{"formula": "wurtzite GaN", "sg": "P63mc", "case": "B on Ga's site next to Cd on Ga's site, charge 0, spin 1/2, about C1 symmetry, nucleus: N with 1 B at 1.61 Å, 2 Ga at 2.03 to 2.04 Å and 1 Cd at 2.35 Å, with the most spin", "xc": "HSE06", "¹⁴N principal hyperfine coupling constant (smallest in magnitude) [MHz]": -3.97, "intermediate-magnitude principal value of the ¹⁴N hyperfine tensor [MHz]": -4.78, "A(¹⁴N) principal value (largest in magnitude) [MHz]": 89.8, "core-polarization contribution to the ¹⁴N isotropic hyperfine coupling constant [MHz]": -32.3}